DFT (r2SCAN) gives cubic intermetallic LiZn3 in #221 a computed band-gap energy of 0.00 eV.